Simulation summary

Compound; Space group; Case; lab value; Theory; Remark; Result
trigonal Ge3SeTe2; P3m1; -; -; BLYP; doubtful: it relaxed to a cell whose proportions differ from the given one's by over 8%; mean atomic volume 32.0 Å^3/atom
Cd3Zn5S4Se4; P3m1; at 2 GPa; -; DFT-PBEsol; -; mean atomic volume 22.1 Å^3/atom
trigonal Fe2Pd; P-3m1; at the lattice parameters of Fe2Ni; -; PBEsol+SOC; -; "density of states within about 0.2 eV of the Fermi energy 1.183 states/eV per atom; max. atomic spin moment ms 2.705 μB; largest orbital moment magnitude on any atom 0.060 μB"
tetragonal Ti2Fe3Al; P4/mmm; -; -; MGGAC; doubtful: the average over energy may be far from the value at the Fermi level itself, and can even change the other way; density of states within about 0.2 eV of the Fermi energy 0.555 states/eV per atom
cubic lanthanum dicarbide; Fm-3m; -; LaC2 (I4/mmm): formation enthalpy = -17 kcal/mol (298 K); r2SCAN-L; -; formation energy from the elements 1.64 eV per atom
tetragonal ZrMnRh2; P4/mmm; -; -; SevenNet-l3i5 (machine-learned potential); -; formation energy from the elements -0.60 eV per atom
trigonal NbPt3Se6Te2; P3m1; -; -; rev-vdW-DF2; -; formation energy from the elements -0.44 eV per atom
monoclinic aluminium niobate; C2/m; uniaxial [010] strain of -0.75%; -; hybrid DFT (HSE06); doubtful; effective mass of electrons 1.29 m0
monoclinic As2SeOBr2; Pm; -; -; HSE06+D3; -; calculated direct gap Eg,dir 2.137 eV
tetragonal ordered YGa0.5Al0.5; P4/mmm; -; -; PET-OMat-S (machine-learned potential); without LO-TO splitting; ω_max(Γ) 225 cm-1
cubic Re3Si; Fm-3m; -; Re3Si (phase not stated): formation enthalpy = -12.6 kcal/mol (298 K); SevenNet-l3i5 (machine-learned potential); -; formation energy from the elements 0.15 eV per atom
InGa2Al3P6; R3; -; -; DFT (LDA); -; mean atomic volume 20.8 Å^3/atom
CuGe; P213; -; -; rMS-RPBEl; -; density of states within about 0.2 eV of the Fermi energy 0.348 states/eV per atom
rhombohedral PdNiF6; R-3; ++−− spin pattern; -; AM05; -; "max. atomic spin moment ms 1.495 μB; magnetic energy difference E − E(FM start) 13.10 meV per Ni atom"
rhombohedral ZnH12TeO9; R3; external pressure of 3 GPa; -; PBEsol+U; -; effective mass of electrons 1.63 m0
trigonal PtTl2F6; P-3m1; uniaxial [1-100] strain of +3%; -; DFT-PBEsol; -; "reflectance R at λ = 589 nm 13.68 %; index of refraction at 589 nm 2.174; optical constant k at λ = 589 nm 0.003; index of refraction at 193 nm 2.695"
monoclinic CsAg2AuS2; C2/c; -; -; DFT (LDA); -; hole effective mass mh* harmonically averaged over directions 0.548 m0
cubic WCo7; Fm-3m; -; -; DFT (LDA); -; calculated VBM–CBM gap 0.00 eV
D03-ordered triiron aluminide; -; (111) biaxial strain, ε = +2%; unstrained Fe3Al (Fm-3m): saturation moment per atom = 1.3 μB; DFT (LDA); -; total magnetic moment per atom 1.30 μB per atom
cubic Ca6Mg2N; Fm-3m; -; -; DFT-PBEsol; -; mean atomic volume 29.5 Å^3/atom
Ni4GeS4Se; R3m; -; -; DFT (r2SCAN); -; mean atomic volume 14.4 Å^3/atom
monoclinic TiTa2W8; C2/m; -; -; PET-MAD-S 1.6 (machine-learned potential); -; formation energy from the elements -0.08 eV per atom
triclinic C20H16Br2; P-1; (001) biaxial strain, ε = +0.8%; -; HSE06+D3; -; calculated VBM–CBM gap 4.23 eV
rhombohedral Ga6AlAs6Sb; R3m; -; -; hybrid DFT (HSE06); -; calculated direct gap Eg,dir 0.534 eV
rhombohedral Pd3AgSn2Sb6; R-3; -; -; optB88-vdW; -; calculated VBM–CBM gap 0.00 eV
monoclinic Au6In2Ge; C2/m; -; -; SG4; -; calculated VBM–CBM gap 0.00 eV
cubic MgAu2In; Fm-3m; -; -; TM; -; mean atomic volume 18.2 Å^3/atom
delafossite copper gallium oxide; -; +3.38% shear deformation between [1-100] and [0001]; -; DFT (r2SCAN); doubtful; hole effective mass mh* harmonically averaged over directions 2.055 m0
rhombohedral Zr4Te3SeH4I4; R3m; -; -; hybrid DFT (HSE06); -; calculated direct gap Eg,dir 2.397 eV
rhombohedral Al7P4Sb3; R3; -; -; SG4; -; calculated direct gap Eg,dir 1.447 eV
HfSnMgN; Cmcm; -; -; rVV10; without LO-TO splitting; ω_max(Γ) 548 cm-1
galena (lead(II) sulfide); -; -; smallest direct gap = 0.41 eV (rocksalt, 300 K); DFT (r2SCAN); -; calculated direct gap Eg,dir 0.703 eV